Calculated properties

Calculations on an interstitial O2 molecule in amorphous InGaZnO4 (charge 0, as a triplet O2 molecule, with O bonded to no metal, and O bonded to Zn at 2.25 Å) with r2SCAN (remark: a learned potential made the glass) yield a O-O bond length of 1.215 Å, a highest harmonic wavenumber of the defect's atoms, with the host held of 1490 cm-1 and a mean Bader charge of that O of -0.08 e.
Calculations on thermal ALD of ruthenium films on Ru(0001) from RuCl4, with Si2H6 as the second reactant (doses: 10 Pa for 2 s then 100 Pa for 10 s, with 5 s purges) with a mean-field microkinetic model on optB88-vdW//rev-vdW-DF2 (worse than guessing on published processes) (remark: this model missed its lab check; some by-products' volatility is assumed; unlimited, CVD-like growth from an endless supply of gas) yield a net Ru growth per cycle (400 °C) of 32 atoms/nm².
Calculations on Me-amd ligand loss from AlH2(Me-amd)* to give AlH2* and Me-amd* on CoAl(110) with Al/Co termination (Me-amd: N,N'-dimethylacetamidinate) with harmonic transition-state theory on optB88-vdW//rev-vdW-DF2 (remark: the same calculation in rev-vdW-DF2 missed its lab check on barriers; the path may rise further; a much lower path may exist; only an estimate, as no saddle converged) yield a log10 of the forward rate constant in s⁻¹ (200 °C) of -3.5, a log10 of the forward rate constant in s⁻¹ (300 °C) of -1.3, a log10 of the forward rate constant in s⁻¹ (400 °C) of 0.3, a log10 of the backward rate constant in s⁻¹ (300 °C, per site at unit coverages) of 7.6 and a log10 of the reaction probability per collision from the gas (300 °C) of 0.0.
With r²SCAN with HSE06 band edges, we obtain for a Li-on-Ge substitution in zinc-blende Ge0.5Si0.5 (growth conditions chosen to minimise the dopant's formation energy, chemical potentials of -0.6 eV (Li) and 0 eV (Ge) referenced to the elements) (remark: not converged with the cell's size; not checked against measurements) a formation energy with Fermi level at valence band top (charge -1) of 4.12 eV and a formation energy with Fermi level in mid gap of 3.57 eV.
Calculations on one Ne atom in densified amorphous SiO2 (at one cell's bottleneck, in a ring of 10 Si and 10 O atoms, centred 1.84 Å from the nearest atom of the undisturbed glass, closest contact Ne to O 2.28 Å) with transition-state theory on r²SCAN+rVV10 (remark: not checked against measurements; the glass is a bond-switching model; uncertain by an order of magnitude or more; a real film may be far more permeable) yield a log10 of the permeability in mol/(m s Pa) (that cell's, dilute gas, 25 °C) of -27.2, a log10 of the permeability in mol/(m s Pa) (that cell's, dilute gas, 200 °C) of -22.3, a log10 of the permeability in mol/(m s Pa) (that cell's, dilute gas, 400 °C) of -19.8 and a log10 of the permeability in mol/(m s Pa) (that cell's, dilute gas, 900 °C) of -17.2.
Calculations on the loss of one F atom from adsorbed BF3 to the Ir(111) surface, leaving BF2* and F* with rev-vdW-DF2 yield a B-F distance in the transition state (breaking bond) of 2.16 Å, a magnitude of the transition state's imaginary frequency (rigid slab) of 158 cm-1, a net Bader charge on the adsorbate in the transition state of -0.43 e and a zero-point correction to the forward barrier of -0.05 eV.
Calculations on an unsupported (011) nanosheet comprising 8 cationic layers of orthorhombic Pbcn-ZrO2 (hkl relative to a 5.0 Å × 5.6 Å × 5.2 Å cell, unpassivated) with r²SCAN+rVV10 (remark: not checked against measurements; the Pbcn crystal isn't quite a minimum; the film left that phase as it relaxed, and what it became depends on the search) yield a mean cation Bader charge in cation layer 1 (counted from the surface, mean of both faces) of 2.58 e, a mean cation Bader charge in cation layer 2 (counted from the surface, mean of both faces) of 2.66 e, a mean cation Bader charge in cation layer 3 (counted from the surface, mean of both faces) of 2.68 e and a mean cation Bader charge in cation layer 4 (counted from the surface, mean of both faces) of 2.68 e.
Calculations on Ruddlesden-Popper Sr4Ti3O10 with 1 La for Sr and 1 Al for Ti in 2 formula units (lowest arrangement found, stress-free, space group C2, the ideal Ruddlesden-Popper cell's axes a ≤ b) with PBEsol on r²SCAN+rVV10 geometries (remark: not checked against measurements) yield a mean Born effective charge of Sr along a of 2.44 e, a mean Born effective charge of Sr along b of 2.48 e, a mean Born effective charge of Sr along c of 2.74 e, a mean Born effective charge of La along a of 4.43 e, a mean Born effective charge of La along b of 4.11 e and a mean Born effective charge of La along c of 3.98 e.
Calculations on the gas-phase reaction BiH2(NHtBu) → BiH + tBuNH2 with transition-state theory on ωB97M(2)//PBE0-D3(BJ) (remark: not checked against measurements; the products need a change of spin) yield a log10 of the high-pressure rate constant in s⁻¹ (200 °C) of -2.7, a log10 of the high-pressure rate constant in s⁻¹ (300 °C) of 0.1 and a log10 of the high-pressure rate constant in s⁻¹ (400 °C) of 2.1.
With PBEsol + Boltzmann transport with a constant relaxation time, we obtain for La2Zn5Pb (Cmcm) (r2SCAN structure, axes a < c < b) (remark: the same calculation in r2SCAN missed its lab check on Hall coefficients for a constant mean free path; a component's sign depends on the scattering that is assumed; so anisotropic that a polycrystal's value can lie far from the mean) an ordinary weak-field Hall coefficient at 295 K (negative if electron-like) (field along a) of -6.35 ×10⁻¹⁰ m³/C, an ordinary weak-field Hall coefficient at 295 K (negative if electron-like) (field along b) of -0.237 ×10⁻¹⁰ m³/C, an ordinary weak-field Hall coefficient at 295 K (negative if electron-like) (field along c) of 5.66 ×10⁻¹⁰ m³/C and an ordinary weak-field Hall coefficient at 295 K (negative if electron-like) (averaged over directions) of -0.309 ×10⁻¹⁰ m³/C.
With ωB97M-V without VV10//ωB97X-D3(BJ), we obtain for gaseous SiMe(NC4H8) (name: methyl(pyrrolidino)silicon) a dipole moment of 2.38 D.
With optB88-vdW//rev-vdW-DF2, we obtain for Al(CH3)2ClF* → Al(CH3)2Cl* + F* on Al/Rh-terminated RhAl(110) (remark: this method puts whole depositions too far uphill) a reaction energy (each species adsorbed separately) of 0.49 eV.
Calculations on the breaking of the silicon-hydrogen bond in Si(GeH3)(SiH3)(OH)-H (a molecular model of SiGe) by the F⁻ ion in water (3 additional explicit H₂O, etchant at 1 mol L⁻¹, associative reaction path) with ωB97M-V/SMD//B3LYP-D4 (remark: this method missed its lab check) yield a Gibbs energy barrier at 25 °C (largest rise from the reactants or any minimum reached first) of 83.9 kJ/mol, a log10 of the Eyring rate per bond in s⁻¹ (25 °C, 1 mol/L of etchant) of -1.9 and a log10 of the second-order Eyring rate constant per bond in L mol⁻¹ s⁻¹ (25 °C, dilute limit) of -1.9.
With transition-state theory with Eckart tunneling on PW6B95-D3(BJ)//ωB97X-D3(BJ), we obtain for the gas-phase protolysis GeCl4 + HI → GeCl3I + HCl (remark: the same calculation in ωB97M-V missed its lab check on rates) a log10 of the rate constant in cm³ molecule⁻¹ s⁻¹ (100 °C, high-pressure limit) of -31.3, a log10 of the rate constant in cm³ molecule⁻¹ s⁻¹ (200 °C, high-pressure limit) of -27.4, a log10 of the rate constant in cm³ molecule⁻¹ s⁻¹ (300 °C, high-pressure limit) of -24.8 and a log10 of the rate constant in cm³ molecule⁻¹ s⁻¹ (400 °C, high-pressure limit) of -22.9.
Calculations on the gas-phase reaction WCp2H2 → WCpH2 + Cp with a collision-limit estimate on r²SCAN-D4//PBE0-D3(BJ) (remark: not checked against measurements; a ground state's spin is unsure) yield a log10 of an upper bound on the high-pressure rate constant in s⁻¹ (200 °C) of -33.8, a log10 of an upper bound on the high-pressure rate constant in s⁻¹ (300 °C) of -24.0 and a log10 of an upper bound on the high-pressure rate constant in s⁻¹ (400 °C) of -17.1.
Calculations on gaseous TeI⁺ (triplet, cation of: tellurium monoiodide) with PBE0-D3(BJ)//ωB97X-D3(BJ) (remark: the singlet is spin-contaminated, so the true gap is probably about twice this) yield an electronic energy of the singlet relative to the triplet of 0.26 eV.
Calculations on the reaction Mo(PhEt)2 → C16H19Mo* + H* (by C-H scission; Mo(PhEt)2 = bis(ethylbenzene)molybdenum) on bare W(110) (1.13 nm² cell) with r²SCAN+rVV10 (remark: crowded by its periodic images) yield a C-H distance at the transition state (a bond that the reaction breaks) of 1.36 Å, a lower bound on the transition state's imaginary frequency of 387 cm-1 and a zero-point correction to the transition-state energy (relative to the separated reactants) of -0.41 eV.
Calculations on AsF3 → AsF2 + F (gas phase) with ωB97M-V//ωB97X-D3(BJ) (remark: not checked against measurements) yield a bond dissociation energy at 0 K of 4.96 eV.
Calculations on a neutral F atom interacting with a neutral Ti atom in vacuum (lowest electronic state found, relative to the separated-atom limit) with scalar-relativistic PBE0 (remark: not checked against measurements) yield an interaction energy (0.4 Å apart) of 880.9 eV, an interaction energy (0.45 Å apart) of 645.4 eV, an interaction energy (0.5 Å apart) of 469.6 eV, an interaction energy (0.6 Å apart) of 247.7 eV, an interaction energy (0.7 Å apart) of 135.7 eV and an interaction energy (0.8 Å apart) of 77.63 eV.
Calculations on GaAs (F-43m) at 6.25% Be occupancy of the Ga site (1.4×10²¹ Be atoms per cm³) (regularly spaced neutral dopants, constrained to the pristine r2SCAN cell, no SO coupling) with LAK on r²SCAN geometries (remark: the same calculation in HSE06 missed its lab check) yield a rise of the absorption edge (undoped host with as many holes in rigid bands) of 0.627 eV, an optical effective mass (undoped host with as many holes in rigid bands) of 0.453 m_e and a unscreened plasma energy (undoped host with as many holes in rigid bands) of 2.05 eV.
Calculations on the gas-phase dissociative ionization e⁻ + GaMe2(OH) → GaMe(OH) + CH3⁺ + 2 e⁻ with B2GP-PLYP-D3(BJ)//ωB97X-D3(BJ) (remark: not checked against measurements) yield a thermochemical threshold energy at 0 K of 12.90 eV.
Calculations on the reaction In* + 3 F* + 2 SiCl4(g) → In vacancy + InFCl2(g) + 2 SiFCl3(g) at a top In atom (originally bonded to 3 O and 3 F) on fluorinated bixbyite In2O3(111), with 3.4 F per nm² (1.78 nm² cell) with ωB97M-V//r²SCAN+rVV10 (remark: r2SCAN+rVV10 missed its lab check on which materials etch) yield an overall reaction energy per atom removed of 4.32 eV.
With r²SCAN+rVV10, we obtain for MoO2Cl2/Si(100)-(2×1) with NH2 and H on opposite ends of each dimer and every NH2 on the same side of the row (molecularly adsorbed at 0.85 per nm²) (remark: at best metastable, as a reacted form is lower in r2SCAN+rVV10) a shortest bond from adsorbate Mo to surface N of 2.35 Å, a largest change in Mo-Cl bond length on adsorption of 0.173 Å and a largest change in Mo-O bond length on adsorption of 0.034 Å.
Calculations on CO2 on Si-terminated tetragonal MoSi2(112) with 12.1 preadsorbed O atoms per nm² (periodic surface cell of 1.24 square nanometres) with r²SCAN+rVV10//rev-vdW-DF2 (remark: the same calculation in rev-vdW-DF2 missed its lab check on clean surfaces; the surface itself rearranges; the layer has a lower arrangement that the search missed; may include a further rebuilding of the surface; it binds differently on the clean surface) yield a change in adsorption energy from the clean surface (positive if weaker) of 0.55 eV.
With HSE06-D3(BJ)//r²SCAN+rVV10, we obtain for the etch step (*N)2SiF2 + HF(g) + NH3(g) → (*N)SiF3 + *NH + NH3(g) (HF breaking the Si-N back bond, with NH3 as the proton's relay; once the site has reacted with 1 HF; the site also has a dative bond to *NH2) on OH/NH-terminated β-Si3N4(0001) (6.0 OH/nm², 6.0 NH/nm²) (lateral cell size: 1.50 nm²) (remark: r2SCAN+rVV10 missed its lab check on barriers; a higher saddle may lie on the way; a lower path may exist; the saddle covers only a later part of the step; the surface is metastable, as it has a lower form) a transition-state energy (relative to the separated reactants) of 0.07 eV.
With ωB97M-V/C-PCM//B3LYP-D4, we obtain for the wet-etch step in which HF in water breaks the Si-O bond of the SiO2 cluster model SiF3-OSi(OH)3 (3 additional explicit H₂O, etchant at 1 mol L⁻¹, associative reaction path) (remark: this method missed its lab check; in ωB97M-V/SMD it lies below a neighboring minimum, so is no barrier from that side) a Gibbs energy of the third transition state relative to the separated reactants (H transfer, 25 °C) of 14.7 kJ/mol.
Calculations on a Zn atom (bonded to 4 O; 3.84 Å from the defect) at interstitial H (charge +1; as a hydroxyl; nearest metals Zn at 2.4 Å, Zn at 2.5 Å, Zn at 2.5 Å, Zn at 2.6 Å and Zn at 2.7 Å) in amorphous In-Zn-O with In:Zn = 1:5 with HSE06 on r²SCAN geometries (remark: such values missed their lab check; a learned potential made the glass; includes a lasting rearrangement of the glass) yield a quadrupole coupling C_Q of ⁶⁷Zn of -16.4 MHz.
With r²SCAN with semicore states, we obtain for a Zn atom (bonded to 4 O at 1.88 to 2.09 Å) in a-InGaZnO (In:Ga:Zn = 1:2:1) (non-defective cell, melt-quench realization 2) (remark: such values missed their lab check; a learned potential made the glass) a quadrupole coupling C_Q of ⁶⁷Zn of 24.5 MHz.
With transition-state theory on r²SCAN+rVV10, we obtain for the reaction Mo(PhEt)2 → C16H19Mo* + H* (by C-H scission; Mo(PhEt)2 = bis(ethylbenzene)molybdenum) at a full inhibitor layer of 3-hexyne (bound by hexyne → C6H9* + ½ H2; 3.3 per nm²) on clean Mo(110) (surface cell area 1.54 nm², p = 10 Pa) (remark: not checked against measurements; a structure isn't fully relaxed; assumes that the H is carried off; with estimated vibrations) a log10 of the net rate per site in s⁻¹, ignoring competing reactions (150 °C) of -14.6, a log10 of the net rate per site in s⁻¹, ignoring competing reactions (250 °C) of -12.2 and a log10 of the net rate per site in s⁻¹, ignoring competing reactions (350 °C) of -10.6.
With r2SCAN, we obtain for a Li-on-Ga substitution in GaP (most favourable atomic arrangement for each defect charge) (remark: not checked against measurements) an isotropic principal value of the elastic dipole (positive if it expands the crystal) (charge -2, Fermi level at the valence band top) of 0.0 eV.
With r²SCAN+rVV10, we obtain for the etch reaction LaF3(s) + 2 Hacac(g) → LaF(acac)2(g) + 2 HF(g) of bulk LaF3 (P-3c1) an overall reaction energy per atom removed of 3.96 eV.
With transition-state theory on r²SCAN+rVV10, we obtain for the reaction HfCl4 → HfCl3* + Cl* at a full inhibitor layer of butyl(dimethylamino)dimethylsilane (bound by SiMe2(nBu)(NMe2) → SiC8H20N* + ½ H2; 1.3 per nm²) on bare Cu(111) (1.48 nm² cell, gas at 10 Pa) (remark: not checked against measurements; from a constrained structure, not a true saddle; the top may be a constrained point on the way into the layer; with estimated vibrations) a Arrhenius activation energy of the reaction from the adsorbed state (250 °C) of 0.03 eV, a log10 of the prefactor of the reaction from the adsorbed state in s⁻¹ (250 °C) of 12.1, a log10 of the rate constant of the reaction from the adsorbed state in s⁻¹ (250 °C) of 11.7, a log10 of the reverse rate constant in s⁻¹ (250 °C) of 7.3 and a log10 of the forward rate per site in s⁻¹, ignoring the reverse reaction (250 °C) of 3.6.